First-principles data

| Formula | System | Method | Remark | Net Mo growth per cycle (100 °C) [atoms/nm²] | Net Mo growth per cycle (400 °C) [atoms/nm²] |
|---|---|---|---|---|---|
| thermal ALD cycle MoOF$_4$ / purge / B$_2$H$_6$ / purge for Mo on Mo(110) | doses: 10 Pa for 2 s then 100 Pa for 10 s, with 5 s purges | a mean-field microkinetic model on r²SCAN+rVV10//rev-vdW-DF2 (worse than guessing on published processes) | this model missed its lab check; saturation is unsure, as dense layers rebuild the surface; no growth of Mo, with solid B6O favoured; that may be false, as this functional puts deposition too far uphill | 0.00 | 0.00 |